amorphous InGaZnO₄ generated with a cooling rate of 3 K/ps, Zn atom (neighbours O at 2.02, 2.04, 2.10 and 2.11 Å; H at 1.76 Å; nearest metal Zn at 2.77 Å; 1.76 Å from the defect) at interstitial H (charge -1; as H on metal; nearest metals Zn at 1.8 Å, In at 2.0 Å, Zn at 2.1 Å, Ga at 3.1 Å and Ga at 3.4 Å); DFT (r2SCAN) (remark: such values missed their lab check; a learned potential made the glass; usually not the lowest form at this charge; includes a lasting rearrangement of the glass); ⁶⁷Zn NMR quadrupolar coupling parameter C_Q: 20.9 MHz; η (EFG): 0.21